Relaxed structures from a DFT study of Hf at the coincidence interface of Mo(110) with TiN(001)

They can include metastable forms and reference structures, such as a clean host or a free molecule. Learned potentials proposed many of the starting structures, and made any amorphous part.

A periodic cell (HfMo69N40Ti40), relaxed in r2SCAN with the first 32 atoms held:
150
Lattice="8.1857 0 0 1.819 10.29 0 0 0 22.2019" pbc="T T T"
N 4.09 0.006 18.455
N 6.087 2.063 18.514
N 3.911 8.24 18.514
N 8.182 0.006 18.633
Ti 6.169 0.065 18.627
Ti 4.034 2.012 18.583
Ti 6.021 4.099 18.626
Ti 3.978 6.204 18.626
Ti 5.964 8.291 18.583
Ti 3.829 10.238 18.627
N 2.019 2.012 18.674
Ti 8.172 2.114 18.725
N 4.009 4.093 18.707
N 8.087 4.115 18.713
Ti 1.993 4.153 18.685
N 1.911 6.188 18.713
N 5.989 6.21 18.707
Ti 8.005 6.15 18.685
Ti 1.826 8.189 18.725
N 7.979 8.291 18.674
Mo 4.085 3.926 20.912
Mo 5.914 6.377 20.912
Mo 2.296 1.406 21.02
Mo 7.702 8.897 21.02
Mo 7.676 1.219 21.227
Mo 5.025 1.287 21.184
Mo 6.89 3.856 21.203
Mo 3.109 6.447 21.203
Mo 4.973 9.016 21.184
Mo 2.322 9.084 21.227
Mo 1.296 3.853 21.275
Mo 8.702 6.45 21.275
Mo 4.09 0.003 1.065
Mo 3.179 2.603 1.111
Mo 5.882 2.579 1.097
Mo 2.304 5.143 1.15
Mo 5.002 5.149 1.096
Mo 4.116 7.72 1.098
Mo 6.821 7.697 1.113
Mo 1.37 0.047 1.157
Mo 0.459 2.552 1.172
Mo 7.697 5.157 1.153
Mo 9.541 7.748 1.173
Mo 8.63 10.254 1.158
Mo 2.285 1.285 3.348
Mo 4.997 1.292 3.351
Mo 7.718 1.289 3.372
Mo 1.366 3.856 3.362
Mo 4.102 3.861 3.352
Mo 6.815 3.863 3.359
Mo 3.192 6.432 3.352
Mo 5.899 6.438 3.35
Mo 8.637 6.436 3.362
Mo 2.28 9.005 3.368
Mo 5.002 9.006 3.353
Mo 7.709 9.012 3.351
Mo 1.367 0.006 5.59
Mo 4.083 0.008 5.559
Mo 6.811 0.002 5.59
Mo 0.463 2.566 5.573
Mo 3.194 2.573 5.588
Mo 5.901 2.563 5.571
Mo 2.285 5.145 5.572
Mo 5.003 5.136 5.581
Mo 7.714 5.129 5.552
Mo 4.098 7.727 5.562
Mo 6.806 7.718 5.597
Mo 9.546 7.737 5.555
Mo 2.291 1.284 7.791
Mo 5.029 1.329 7.839
Mo 7.735 1.264 7.807
Mo 1.368 3.78 7.799
Mo 4.096 3.873 7.821
Mo 6.881 3.85 7.787
Mo 3.177 6.417 7.767
Mo 5.847 6.405 7.823
Mo 2.272 9.03 7.811
Mo 4.97 8.971 7.849
Mo 7.683 9.057 7.788
Hf 8.65 6.449 7.851
Mo 6.412 0.14 9.981
Mo 3.732 2.029 10.034
Mo 8.352 2.435 10.003
Mo 1.679 7.93 10.032
Mo 6.288 8.259 10.027
Mo 3.608 10.164 9.977
Mo 5.704 4.016 10.08
Mo 2.207 4.507 10.075
Mo 4.267 6.27 10.098
Mo 7.692 5.787 10.196
Ti 4.092 0.009 12.063
Ti 8.185 0.009 12.109
Ti 1.994 2.087 12.13
Ti 6.088 2.06 12.132
Ti 3.915 8.249 12.138
Ti 8.004 8.222 12.146
N 2.032 0.005 12.174
N 6.153 0.012 12.177
N 4.026 2.052 12.206
N 8.147 2.077 12.194
Ti 3.99 4.132 12.206
Ti 8.094 4.114 12.199
Ti 1.898 6.188 12.198
Ti 6.005 6.167 12.213
N 1.855 8.232 12.217
N 5.974 8.256 12.206
N 1.957 4.143 12.268
N 6.028 4.094 12.273
N 3.962 6.207 12.26
N 8.047 6.171 12.302
N 4.091 0.008 14.248
Ti 2.039 0.004 14.278
Ti 6.142 0.015 14.281
N 8.183 0.009 14.289
N 1.995 2.065 14.317
Ti 4.038 2.051 14.299
N 6.091 2.061 14.288
Ti 8.142 2.066 14.3
Ti 3.959 6.194 14.346
Ti 1.859 8.24 14.309
N 3.909 8.245 14.29
N 8.004 8.242 14.323
Ti 5.961 8.255 14.305
Ti 1.958 4.13 14.367
N 3.996 4.122 14.359
Ti 6.035 4.106 14.359
N 8.09 4.122 14.362
N 1.908 6.183 14.359
N 6 6.182 14.366
Ti 8.038 6.176 14.358
N 2.04 0.008 16.447
Ti 4.088 0.008 16.441
N 6.14 0.006 16.447
Ti 8.184 0.007 16.489
Ti 1.986 2.056 16.511
N 4.042 2.062 16.453
Ti 6.101 2.054 16.459
N 8.14 2.06 16.486
N 1.949 4.12 16.533
Ti 3.992 4.116 16.534
N 6.048 4.123 16.503
Ti 8.099 4.112 16.517
Ti 1.899 6.192 16.517
N 3.951 6.181 16.498
Ti 6.007 6.188 16.541
N 8.049 6.184 16.531
N 1.858 8.245 16.491
Ti 3.897 8.25 16.459
N 5.956 8.242 16.453
Ti 8.012 8.249 16.513

A slab (HfMo69N40Ti40), relaxed in r2SCAN with the first 32 atoms held:
150
Lattice="8.1857 0 0 1.819 10.29 0 0 0 33.25" pbc="T T F"
N 4.089 0.005 12.863
N 6.086 2.062 12.922
N 3.911 8.238 12.922
N 8.182 0.005 13.041
Ti 6.168 0.064 13.035
Ti 4.034 2.011 12.991
Ti 6.02 4.098 13.034
Ti 3.977 6.202 13.034
Ti 5.963 8.289 12.991
Ti 3.829 10.236 13.035
N 2.019 2.01 13.082
Ti 8.172 2.113 13.133
N 4.009 4.092 13.115
N 8.086 4.113 13.121
Ti 1.993 4.152 13.093
Ti 8.005 6.148 13.093
N 1.911 6.187 13.121
N 5.988 6.208 13.115
Ti 1.825 8.187 13.133
N 7.979 8.29 13.082
Mo 4.084 3.924 15.32
Mo 5.913 6.376 15.32
Mo 2.296 1.404 15.428
Mo 7.701 8.896 15.428
Mo 7.676 1.217 15.636
Mo 5.024 1.285 15.592
Mo 6.889 3.854 15.612
Mo 3.108 6.446 15.612
Mo 4.973 9.015 15.592
Mo 2.321 9.083 15.636
Mo 1.295 3.851 15.683
Mo 8.702 6.449 15.683
N 2.042 0.005 6.499
N 6.136 0.005 6.499
N 4.043 2.067 6.505
N 8.138 2.067 6.509
N 1.952 4.123 6.532
N 6.045 4.124 6.524
N 3.953 6.176 6.524
N 8.045 6.177 6.532
N 1.859 8.233 6.509
N 5.954 8.233 6.505
Ti 4.089 0.005 6.669
Ti 8.182 0.005 6.69
Ti 1.997 2.068 6.703
Ti 6.091 2.069 6.685
Ti 3.998 4.124 6.712
Ti 8.091 4.125 6.714
Ti 1.906 6.175 6.714
Ti 5.999 6.176 6.712
Ti 3.906 8.231 6.685
Ti 8 8.232 6.702
Ti 2.038 0.005 8.713
N 4.089 0.005 8.676
Ti 6.14 0.005 8.713
N 8.182 0.005 8.716
N 1.997 2.065 8.735
Ti 4.042 2.066 8.722
N 6.092 2.065 8.701
Ti 8.14 2.064 8.722
Ti 1.952 4.121 8.746
Ti 6.044 4.125 8.739
N 8.092 4.122 8.747
N 1.906 6.178 8.746
Ti 3.953 6.175 8.739
Ti 8.045 6.179 8.747
Ti 1.857 8.236 8.721
N 3.905 8.235 8.701
Ti 5.955 8.234 8.722
N 8.001 8.235 8.735
N 3.998 4.122 8.751
N 6 6.178 8.752
Ti 4.089 0.005 10.83
Ti 6.102 2.06 10.843
Ti 3.895 8.24 10.843
N 2.038 0.005 10.872
N 6.14 0.005 10.872
Ti 8.182 0.005 10.861
Ti 1.989 2.057 10.879
N 4.042 2.064 10.872
N 8.141 2.062 10.904
N 1.95 4.12 10.931
Ti 3.994 4.117 10.908
N 6.047 4.125 10.903
Ti 8.098 4.114 10.886
Ti 1.9 6.187 10.885
N 3.951 6.176 10.903
Ti 6.003 6.183 10.909
N 8.047 6.18 10.932
N 1.856 8.238 10.904
N 5.956 8.236 10.872
Ti 8.008 8.243 10.879
Mo 4.088 0.005 17.678
Mo 3.175 2.599 17.727
Mo 5.878 2.578 17.716
Mo 5 5.146 17.714
Mo 4.117 7.719 17.708
Mo 6.818 7.702 17.73
Mo 1.369 0.046 17.782
Mo 0.453 2.552 17.793
Mo 2.302 5.14 17.764
Mo 7.694 5.156 17.764
Mo 9.537 7.751 17.786
Mo 8.628 10.255 17.778
Mo 2.291 1.285 19.974
Mo 4.992 1.296 19.981
Mo 7.708 1.286 19.986
Mo 1.357 3.853 19.981
Mo 4.094 3.86 19.975
Mo 6.807 3.859 19.98
Mo 3.182 6.437 19.967
Mo 5.895 6.439 19.968
Mo 8.636 6.439 19.97
Mo 2.287 9.015 19.988
Mo 5.008 9.012 19.983
Mo 7.704 9.019 19.975
Mo 1.355 0.005 22.192
Mo 6.8 0.012 22.233
Mo 0.461 2.584 22.184
Mo 3.195 2.567 22.243
Mo 5.891 2.563 22.215
Mo 7.719 5.147 22.18
Mo 2.268 5.162 22.181
Mo 4.991 5.15 22.192
Mo 4.105 7.734 22.199
Mo 6.821 7.707 22.197
Mo 9.544 7.719 22.186
Mo 4.076 0 22.256
Mo 7.767 1.281 24.413
Mo 1.315 3.871 24.415
Mo 6.807 3.871 24.373
Mo 3.157 6.426 24.372
Mo 8.647 6.436 24.412
Mo 5.891 6.454 24.42
Mo 2.315 8.978 24.418
Mo 5.005 8.998 24.444
Mo 7.758 8.956 24.436
Mo 2.217 1.31 24.452
Mo 4.068 3.938 24.462
Hf 5.005 1.316 24.808
Mo 7.611 5.176 26.547
Mo 1.392 7.649 26.538
Mo 6.913 7.735 26.481
Mo 1.208 0.094 26.593
Mo 2.875 2.628 26.611
Mo 8.499 2.58 26.554
Mo 2.238 5.071 26.589
Mo 4.539 6.27 26.723
Mo 8.897 10.086 26.657
Mo 5.325 4.006 26.776

A slab (HfMo69N40Ti40), relaxed in r2SCAN with the first 32 atoms held:
150
Lattice="8.1857 0 0 1.819 10.29 0 0 0 33.25" pbc="T T F"
N 4.089 0.005 12.863
N 6.086 2.062 12.922
N 3.911 8.238 12.922
N 8.182 0.005 13.041
Ti 6.168 0.064 13.035
Ti 4.034 2.011 12.991
Ti 6.02 4.098 13.034
Ti 3.977 6.202 13.034
Ti 5.963 8.289 12.991
Ti 3.829 10.236 13.035
N 2.019 2.01 13.082
Ti 8.172 2.113 13.133
N 4.009 4.092 13.115
N 8.086 4.113 13.121
Ti 1.993 4.152 13.093
Ti 8.005 6.148 13.093
N 1.911 6.187 13.121
N 5.988 6.208 13.115
Ti 1.825 8.187 13.133
N 7.979 8.29 13.082
Mo 4.084 3.924 15.32
Mo 5.913 6.376 15.32
Mo 2.296 1.404 15.428
Mo 7.701 8.896 15.428
Mo 7.676 1.217 15.636
Mo 5.024 1.285 15.592
Mo 6.889 3.854 15.612
Mo 3.108 6.446 15.612
Mo 4.973 9.015 15.592
Mo 2.321 9.083 15.636
Mo 1.295 3.851 15.683
Mo 8.702 6.449 15.683
N 2.042 0.005 6.499
N 6.136 0.005 6.499
N 4.043 2.067 6.506
N 8.138 2.067 6.509
N 1.952 4.123 6.532
N 6.045 4.124 6.524
N 3.952 6.176 6.524
N 8.045 6.177 6.532
N 1.859 8.233 6.509
N 5.954 8.233 6.505
Ti 4.089 0.005 6.669
Ti 8.182 0.005 6.69
Ti 1.997 2.068 6.703
Ti 6.091 2.07 6.686
Ti 3.998 4.125 6.712
Ti 8.091 4.125 6.714
Ti 1.906 6.175 6.714
Ti 5.999 6.176 6.712
Ti 3.906 8.231 6.686
Ti 8 8.232 6.703
Ti 2.038 0.005 8.713
N 4.089 0.005 8.676
Ti 6.14 0.005 8.713
N 8.182 0.005 8.716
N 1.997 2.065 8.735
Ti 4.042 2.066 8.722
N 6.092 2.065 8.701
Ti 8.14 2.064 8.722
Ti 1.953 4.121 8.746
Ti 6.044 4.125 8.739
N 8.091 4.122 8.747
N 1.906 6.178 8.747
Ti 3.953 6.175 8.739
Ti 8.045 6.179 8.746
Ti 1.857 8.236 8.722
N 3.906 8.235 8.701
Ti 5.955 8.234 8.722
N 8.001 8.235 8.735
N 3.998 4.122 8.752
N 6 6.178 8.751
Ti 4.089 0.005 10.83
Ti 6.102 2.06 10.843
Ti 3.895 8.24 10.843
N 2.038 0.005 10.872
N 6.14 0.005 10.872
Ti 8.182 0.005 10.861
Ti 1.989 2.057 10.879
N 4.042 2.064 10.872
N 8.141 2.062 10.904
N 1.951 4.12 10.932
Ti 3.994 4.117 10.909
N 6.046 4.125 10.903
Ti 8.098 4.114 10.886
Ti 1.9 6.187 10.885
N 3.951 6.176 10.903
Ti 6.003 6.183 10.908
N 8.047 6.18 10.932
N 1.856 8.238 10.904
N 5.956 8.236 10.872
Ti 8.008 8.243 10.88
Mo 4.086 0.007 17.671
Mo 3.174 2.604 17.73
Mo 5.878 2.584 17.709
Mo 4.997 5.151 17.711
Mo 4.115 7.719 17.713
Mo 6.818 7.698 17.725
Mo 1.365 0.046 17.777
Mo 0.454 2.55 17.784
Mo 2.299 5.143 17.77
Mo 7.696 5.158 17.771
Mo 9.538 7.75 17.787
Mo 8.626 10.255 17.78
Mo 2.284 1.286 19.968
Mo 4.988 1.294 19.981
Mo 7.704 1.296 19.983
Mo 1.353 3.865 19.986
Mo 4.099 3.857 19.975
Mo 6.809 3.862 19.973
Mo 3.178 6.433 19.968
Mo 5.895 6.438 19.976
Mo 8.627 6.442 19.978
Mo 2.282 9.002 19.982
Mo 4.997 9.004 19.975
Mo 7.702 9.018 19.966
Mo 1.357 0.014 22.203
Mo 4.091 0.017 22.231
Mo 3.167 2.588 22.205
Mo 5.89 2.56 22.228
Mo 8.628 2.571 22.203
Mo 4.985 5.146 22.197
Mo 7.706 5.134 22.199
Mo 2.266 5.155 22.186
Mo 4.097 7.734 22.206
Mo 6.811 7.72 22.218
Mo 9.535 7.72 22.199
Mo 8.633 10.287 22.201
Mo 2.263 1.268 24.432
Mo 4.986 1.289 24.425
Mo 7.698 1.296 24.435
Mo 4.075 3.835 24.419
Mo 1.334 3.862 24.388
Mo 5.915 6.435 24.432
Mo 8.643 6.439 24.42
Mo 2.265 9.003 24.393
Mo 7.696 9.028 24.447
Mo 6.79 3.864 24.451
Mo 3.206 6.424 24.456
Mo 4.99 9.023 24.459
Mo 7.85 5.196 26.503
Mo 6.757 7.65 26.518
Mo 4.027 7.73 26.515
Mo 1.258 0.017 26.555
Mo 0.502 2.567 26.569
Mo 2.904 2.715 26.596
Mo 2.261 5.117 26.582
Mo 9.499 7.791 26.574
Mo 8.831 10.153 26.583
Hf 5.066 5.048 26.769

A slab (HfMo69N40Ti40), relaxed in r2SCAN with the first 32 atoms held:
150
Lattice="8.1857 0 0 1.819 10.29 0 0 0 33.25" pbc="T T F"
N 4.089 0.005 12.863
N 6.086 2.062 12.922
N 3.911 8.238 12.922
N 8.182 0.005 13.041
Ti 6.168 0.064 13.035
Ti 4.034 2.011 12.991
Ti 6.02 4.098 13.034
Ti 3.977 6.202 13.034
Ti 5.963 8.289 12.991
Ti 3.829 10.236 13.035
N 2.019 2.01 13.082
Ti 8.172 2.113 13.133
N 4.009 4.092 13.115
N 8.086 4.113 13.121
Ti 1.993 4.152 13.093
Ti 8.005 6.148 13.093
N 1.911 6.187 13.121
N 5.988 6.208 13.115
Ti 1.825 8.187 13.133
N 7.979 8.29 13.082
Mo 4.084 3.924 15.32
Mo 5.913 6.376 15.32
Mo 2.296 1.404 15.428
Mo 7.701 8.896 15.428
Mo 7.676 1.217 15.636
Mo 5.024 1.285 15.592
Mo 6.889 3.854 15.612
Mo 3.108 6.446 15.612
Mo 4.973 9.015 15.592
Mo 2.321 9.083 15.636
Mo 1.295 3.851 15.683
Mo 8.702 6.449 15.683
N 2.042 0.005 6.499
N 6.136 0.005 6.499
N 4.043 2.067 6.505
N 8.138 2.067 6.509
N 1.952 4.123 6.532
N 6.045 4.124 6.524
N 3.952 6.176 6.524
N 8.045 6.177 6.532
N 1.859 8.233 6.509
N 5.954 8.233 6.505
Ti 4.089 0.005 6.67
Ti 8.182 0.005 6.69
Ti 1.997 2.068 6.703
Ti 6.091 2.07 6.686
Ti 3.998 4.125 6.713
Ti 8.091 4.125 6.714
Ti 1.906 6.175 6.714
Ti 5.999 6.176 6.713
Ti 3.906 8.23 6.686
Ti 8 8.232 6.703
Ti 2.038 0.005 8.714
N 4.089 0.005 8.677
Ti 6.14 0.005 8.714
N 8.182 0.005 8.716
N 1.997 2.065 8.735
Ti 4.042 2.066 8.722
N 6.092 2.065 8.701
Ti 8.14 2.064 8.722
Ti 1.952 4.121 8.746
Ti 6.044 4.125 8.739
N 8.092 4.122 8.747
N 1.906 6.178 8.747
Ti 3.953 6.175 8.739
Ti 8.045 6.179 8.746
Ti 1.857 8.236 8.722
N 3.905 8.235 8.701
Ti 5.955 8.234 8.722
N 8.001 8.235 8.735
N 3.998 4.122 8.752
N 6 6.178 8.752
Ti 4.089 0.005 10.83
Ti 6.102 2.06 10.843
Ti 3.895 8.24 10.843
N 2.038 0.005 10.872
N 6.14 0.005 10.872
Ti 8.182 0.005 10.861
Ti 1.989 2.057 10.879
N 4.042 2.064 10.872
N 8.141 2.062 10.905
N 1.951 4.12 10.932
Ti 3.995 4.117 10.909
N 6.047 4.125 10.903
Ti 8.098 4.113 10.885
Ti 1.9 6.187 10.885
N 3.951 6.176 10.903
Ti 6.003 6.183 10.909
N 8.047 6.18 10.932
N 1.856 8.238 10.905
N 5.956 8.236 10.872
Ti 8.008 8.243 10.879
Mo 4.092 0.004 17.673
Mo 3.175 2.599 17.728
Mo 5.881 2.58 17.712
Mo 4.997 5.15 17.707
Mo 4.119 7.721 17.713
Mo 6.82 7.7 17.728
Mo 1.368 0.043 17.778
Mo 0.46 2.55 17.784
Mo 2.304 5.144 17.767
Mo 7.695 5.157 17.767
Mo 9.538 7.749 17.789
Mo 8.631 10.255 17.777
Mo 2.296 1.281 19.971
Mo 4.993 1.289 19.975
Mo 7.71 1.288 19.984
Mo 1.356 3.858 19.977
Mo 4.104 3.863 19.968
Mo 6.815 3.862 19.963
Mo 3.179 6.436 19.974
Mo 5.9 6.441 19.973
Mo 8.641 6.442 19.982
Mo 2.287 9.01 19.994
Mo 5 9.007 19.985
Mo 7.703 9.018 19.978
Mo 1.343 0.002 22.22
Mo 6.811 -0.001 22.212
Mo 0.461 2.579 22.188
Mo 3.176 2.573 22.205
Mo 5.888 2.561 22.196
Mo 7.728 5.147 22.191
Mo 2.29 5.16 22.185
Mo 5 5.15 22.185
Mo 4.113 7.74 22.211
Mo 6.823 7.719 22.216
Mo 9.538 7.723 22.203
Mo 5.903 10.287 22.259
Mo 2.272 1.276 24.442
Mo 7.674 1.322 24.415
Mo 1.347 3.844 24.412
Mo 4.117 3.864 24.424
Mo 6.824 3.87 24.364
Mo 3.166 6.428 24.401
Mo 5.902 6.449 24.409
Mo 8.664 6.407 24.412
Mo 2.307 9.004 24.419
Mo 4.989 1.328 24.483
Mo 5.001 8.989 24.471
Mo 7.739 9.002 24.477
Mo 6.892 0.026 26.504
Mo 3.109 2.495 26.486
Mo 8.592 2.635 26.518
Mo 6.84 7.676 26.484
Mo 1.076 0.187 26.6
Mo 2.363 4.941 26.605
Mo 7.658 5.23 26.555
Mo 5.495 3.852 26.731
Mo 4.586 6.118 26.738
Hf 1.52 7.609 26.764

A slab (HfMo70N40Ti40), relaxed in r2SCAN with the first 32 atoms held:
151
Lattice="8.1857 0 0 1.819 10.29 0 0 0 33.25" pbc="T T F"
N 4.089 0.005 12.863
N 6.086 2.062 12.922
N 3.911 8.238 12.922
N 8.182 0.005 13.041
Ti 6.168 0.064 13.035
Ti 4.034 2.011 12.991
Ti 6.02 4.098 13.034
Ti 3.977 6.202 13.034
Ti 5.963 8.289 12.991
Ti 3.829 10.236 13.035
N 2.019 2.01 13.082
Ti 8.172 2.113 13.133
N 4.009 4.092 13.115
N 8.086 4.113 13.121
Ti 1.993 4.152 13.093
Ti 8.005 6.148 13.093
N 1.911 6.187 13.121
N 5.988 6.208 13.115
Ti 1.825 8.187 13.133
N 7.979 8.29 13.082
Mo 4.084 3.924 15.32
Mo 5.913 6.376 15.32
Mo 2.296 1.404 15.428
Mo 7.701 8.896 15.428
Mo 7.676 1.217 15.636
Mo 5.024 1.285 15.592
Mo 6.889 3.854 15.612
Mo 3.108 6.446 15.612
Mo 4.973 9.015 15.592
Mo 2.321 9.083 15.636
Mo 1.295 3.851 15.683
Mo 8.702 6.449 15.683
Hf 2.946 0.957 4.569
N 4.006 2.076 5.796
N 2.087 0.038 6.337
N 8.094 2.089 6.546
N 6.025 4.117 6.525
N 3.953 6.159 6.518
N 8.045 6.178 6.543
N 1.879 8.232 6.499
N 5.984 8.201 6.543
N 7.99 10.275 6.512
Ti 6.084 2.072 6.642
N 1.922 4.152 6.568
Ti 6.006 10.194 6.637
Ti 8.166 0.005 6.661
Ti 1.893 2.157 6.67
Ti 3.994 4.115 6.658
Ti 8.056 4.146 6.73
Ti 1.904 6.174 6.724
Ti 6.003 6.162 6.721
Ti 3.909 8.197 6.654
Ti 8.039 8.212 6.715
Ti 2.08 0.034 8.594
N 0.011 0.009 8.689
N 4.095 0.013 8.7
Ti 6.129 0.016 8.712
N 6.083 2.061 8.687
Ti 8.132 2.061 8.736
N 3.991 4.112 8.738
Ti 6.017 4.104 8.735
Ti 3.953 6.156 8.731
Ti 1.875 8.248 8.72
N 3.914 8.24 8.674
Ti 5.957 8.248 8.733
N 8.011 8.236 8.742
N 1.99 2.068 8.753
Ti 4.029 2.059 8.814
Ti 1.964 4.116 8.754
N 8.082 4.121 8.753
N 1.906 6.18 8.751
N 6.001 6.173 8.751
Ti 8.046 6.176 8.768
N 2.038 0.003 10.845
Ti 6.112 2.057 10.839
Ti 3.893 8.244 10.843
Ti 5.906 10.286 10.83
Ti 0.002 0.001 10.862
N 6.145 0.003 10.871
Ti 1.979 2.05 10.893
N 4.041 2.063 10.87
N 8.139 2.061 10.913
N 1.949 4.119 10.936
Ti 3.993 4.124 10.902
N 6.046 4.125 10.904
Ti 8.095 4.115 10.885
Ti 1.901 6.19 10.884
N 3.951 6.181 10.899
Ti 6.002 6.184 10.911
N 8.048 6.181 10.938
N 1.86 8.238 10.904
N 5.957 8.232 10.875
Ti 8.015 8.244 10.876
Mo 4.088 0.004 17.676
Mo 3.176 2.599 17.728
Mo 5.878 2.578 17.711
Mo 4.998 5.149 17.71
Mo 4.118 7.72 17.711
Mo 6.82 7.7 17.727
Mo 1.366 0.044 17.778
Mo 0.459 2.551 17.789
Mo 2.304 5.143 17.767
Mo 7.693 5.156 17.767
Mo 9.537 7.748 17.789
Mo 8.63 10.255 17.778
Mo 2.293 1.28 19.976
Mo 4.994 1.293 19.978
Mo 7.706 1.288 19.986
Mo 1.356 3.855 19.975
Mo 4.101 3.858 19.971
Mo 6.816 3.864 19.973
Mo 3.18 6.434 19.973
Mo 5.895 6.439 19.971
Mo 8.64 6.442 19.975
Mo 2.289 9.009 19.986
Mo 5.002 9.005 19.978
Mo 7.702 9.018 19.977
Mo 1.354 0.008 22.209
Mo 0.461 2.575 22.198
Mo 3.174 2.583 22.21
Mo 5.882 2.554 22.211
Mo 4.997 5.148 22.195
Mo 7.718 5.136 22.184
Mo 2.277 5.159 22.184
Mo 4.112 7.742 22.211
Mo 6.821 7.713 22.21
Mo 9.534 7.721 22.199
Mo 8.641 10.288 22.209
Mo 4.088 0.003 22.25
Mo 2.281 1.269 24.448
Mo 7.691 1.311 24.428
Mo 1.338 3.863 24.418
Mo 4.105 3.854 24.438
Mo 6.824 3.873 24.383
Mo 3.171 6.422 24.383
Mo 5.891 6.442 24.436
Mo 8.657 6.431 24.418
Mo 2.303 8.984 24.429
Mo 7.713 9.026 24.448
Mo 4.99 1.311 24.473
Mo 5.005 8.985 24.472
Mo 3.041 2.572 26.51
Mo 8.607 2.611 26.515
Mo 1.386 7.681 26.515
Mo 6.951 7.719 26.508
Mo 1.163 0.105 26.578
Mo 2.33 5.084 26.56
Mo 7.662 5.207 26.559
Mo 8.829 10.189 26.577
Mo 5.407 4.008 26.75
Mo 4.588 6.277 26.749

A slab (HfMo70N40Ti40), relaxed in r2SCAN with the first 32 atoms held:
151
Lattice="8.1857 0 0 1.819 10.29 0 0 0 33.25" pbc="T T F"
N 4.089 0.005 12.863
N 6.086 2.062 12.922
N 3.911 8.238 12.922
N 8.182 0.005 13.041
Ti 6.168 0.064 13.035
Ti 4.034 2.011 12.991
Ti 6.02 4.098 13.034
Ti 3.977 6.202 13.034
Ti 5.963 8.289 12.991
Ti 3.829 10.236 13.035
N 2.019 2.01 13.082
Ti 8.172 2.113 13.133
N 4.009 4.092 13.115
N 8.086 4.113 13.121
Ti 1.993 4.152 13.093
Ti 8.005 6.148 13.093
N 1.911 6.187 13.121
N 5.988 6.208 13.115
Ti 1.825 8.187 13.133
N 7.979 8.29 13.082
Mo 4.084 3.924 15.32
Mo 5.913 6.376 15.32
Mo 2.296 1.404 15.428
Mo 7.701 8.896 15.428
Mo 7.676 1.217 15.636
Mo 5.024 1.285 15.592
Mo 6.889 3.854 15.612
Mo 3.108 6.446 15.612
Mo 4.973 9.015 15.592
Mo 2.321 9.083 15.636
Mo 1.295 3.851 15.683
Mo 8.702 6.449 15.683
Hf 5.978 8.189 4.571
N 2.027 0.027 6.529
N 6.139 0.015 6.515
N 4.04 2.081 6.501
N 8.137 2.066 6.517
N 1.954 4.121 6.54
N 6.049 4.106 6.516
N 3.949 6.164 6.543
N 1.861 8.232 6.492
N 5.955 8.233 6.548
Ti 4.074 0.085 6.601
Ti 6.014 6.095 6.623
N 8.062 6.155 6.568
Ti 3.834 8.243 6.615
Ti 8.075 8.219 6.62
Ti 8.177 0.023 6.693
Ti 1.984 2.075 6.71
Ti 6.103 2.071 6.688
Ti 3.988 4.12 6.713
Ti 8.104 4.115 6.721
Ti 1.913 6.156 6.719
Ti 5.955 8.235 8.609
N 4.088 0.003 8.672
N 8.179 0.005 8.717
N 1.995 2.064 8.738
Ti 4.046 2.059 8.722
N 6.092 2.063 8.704
Ti 8.135 2.063 8.736
Ti 6.04 4.131 8.734
N 1.908 6.176 8.747
Ti 3.971 6.188 8.737
N 6.002 6.181 8.745
Ti 1.857 8.235 8.71
N 3.907 8.235 8.696
N 7.998 8.233 8.729
Ti 3.867 10.287 8.72
Ti 7.944 10.283 8.711
Ti 1.958 4.121 8.761
N 3.997 4.124 8.752
N 8.094 4.123 8.75
Ti 8.032 6.187 8.758
Ti 6.102 2.057 10.842
Ti 5.909 10.288 10.838
N 2.038 0.003 10.873
N 6.14 0.003 10.873
Ti 1.989 2.054 10.876
N 4.042 2.061 10.87
N 8.141 2.061 10.909
N 1.95 4.121 10.935
Ti 3.996 4.119 10.904
N 6.046 4.128 10.899
Ti 8.097 4.116 10.882
Ti 1.901 6.191 10.875
N 3.952 6.176 10.904
Ti 6.003 6.19 10.934
N 8.047 6.18 10.937
N 1.856 8.237 10.895
Ti 3.898 8.241 10.852
N 5.957 8.234 10.859
Ti 8.006 8.242 10.902
Ti 10 10.288 10.856
Mo 4.088 0.005 17.676
Mo 3.176 2.6 17.726
Mo 5.878 2.579 17.711
Mo 4.998 5.15 17.71
Mo 4.118 7.721 17.712
Mo 6.82 7.701 17.727
Mo 1.366 0.045 17.778
Mo 0.459 2.551 17.788
Mo 2.303 5.144 17.766
Mo 7.693 5.157 17.767
Mo 9.537 7.75 17.788
Mo 8.63 10.255 17.779
Mo 2.293 1.282 19.977
Mo 4.993 1.295 19.978
Mo 7.705 1.29 19.985
Mo 1.356 3.857 19.975
Mo 4.1 3.86 19.971
Mo 6.815 3.865 19.973
Mo 3.179 6.436 19.972
Mo 5.894 6.441 19.971
Mo 8.639 6.444 19.975
Mo 2.289 9.011 19.986
Mo 5.002 9.007 19.978
Mo 7.702 9.02 19.977
Mo 1.353 0.011 22.209
Mo 4.087 0.006 22.25
Mo 6.821 0.001 22.209
Mo 0.459 2.578 22.198
Mo 3.173 2.585 22.21
Mo 5.881 2.557 22.21
Mo 7.717 5.139 22.184
Mo 2.276 5.162 22.183
Mo 4.996 5.151 22.194
Mo 4.112 7.745 22.211
Mo 6.82 7.716 22.209
Mo 9.533 7.724 22.198
Mo 2.28 1.273 24.448
Mo 7.689 1.315 24.428
Mo 1.336 3.867 24.418
Mo 4.103 3.857 24.437
Mo 6.822 3.876 24.383
Mo 3.169 6.425 24.382
Mo 5.889 6.445 24.436
Mo 8.655 6.435 24.418
Mo 2.302 8.988 24.428
Mo 7.712 9.029 24.448
Mo 4.988 1.314 24.473
Mo 5.003 8.989 24.472
Mo 3.039 2.579 26.51
Mo 8.606 2.616 26.515
Mo 1.385 7.687 26.514
Mo 6.95 7.725 26.509
Mo 1.162 0.109 26.578
Mo 2.329 5.091 26.559
Mo 7.661 5.212 26.559
Mo 8.829 10.193 26.577
Mo 5.403 4.019 26.749
Mo 4.584 6.288 26.749
